Calculated properties

## single H atom trapped in an O vacancy in amorphous InGaZnO₄, cooled at 3 K/ps, q = +1, H–Ga = 1.61 Å, H–Zn = 1.72 Å, nearest O at 2.54 Å from H
r2SCAN results
remark: a learned potential made the glass; this method's wavenumbers just missed their lab check
harmonic ν_max of H: 1933 cm^-1
Bader charge of H: -0.46 e

## an O vacancy holding one H in amorphous In-Ga-Zn oxide (In:Ga:Zn = 1:3:2), charge -1, with H bonded to Ga at 1.83 Å, In at 1.88 Å, and 2.47 Å from the nearest O
r2SCAN results
remark: a learned potential made the glass; this method's wavenumbers just missed their lab check
harmonic ν_max of H: 1324 cm^-1
Bader charge of H: -0.48 e

## H at an O vacancy site in amorphous In Zn oxide with In and Zn in the atomic ratio 2:1, charge state -1, H bonded to two In atoms (1.95 and 2.05 Å), closest O 2.38 Å away from H
r2SCAN results
remark: a learned potential made the glass; this method's wavenumbers just missed their lab check
harmonic ν_max of H: 1241 cm^-1
Bader charge of H: -0.48 e

## H_i in a-In-Ga-O (In:Ga = 1:1), charge state -1, H bonded to two Ga atoms (1.71 and 2.00 Å), closest O 2.36 Å away from H
r2SCAN results
remark: a learned potential made the glass; this method's wavenumbers just missed their lab check
harmonic ν_max of H: 1450 cm^-1
Bader charge of H: -0.51 e

## H at an O vacancy site in amorphous In Zn oxide with In and Zn in the atomic ratio 1:1, charge state -1, H bonded to two Zn atoms (1.74 and 1.78 Å), closest O 2.52 Å away from H
r2SCAN results
remark: a learned potential made the glass; this method's wavenumbers just missed their lab check
harmonic ν_max of H: 1189 cm^-1
Bader charge of H: -0.46 e

## V_OH defect (one H inside an O vacancy) in a-In-Ga-Zn-O with In:Ga:Zn = 1:2:1, charge state -1, H bonded to two In atoms (1.88 and 2.05 Å), closest O 2.62 Å away from H
r2SCAN results
remark: a learned potential made the glass; this method's wavenumbers just missed their lab check
harmonic ν_max of H: 1281 cm^-1
Bader charge of H: -0.48 e